{"formula": "gas-phase reaction SnH3Br → SnH3 + Br", "xc": "PBE0-D3(BJ)", "Sn-Br bond distance to the departing ligand in the reactant complex [angstrom]": 2.482, "cumulative Wiberg-Mayer bond order of the leaving ligand to the remaining fragment": 0.89, "relaxed force constant of the bond that breaks [N/m]": 186, "total Bader charge of the departing ligand in the reactant complex [e]": -0.54, "unrelaxed electronic dissociation energy [kJ mol⁻¹]": 353}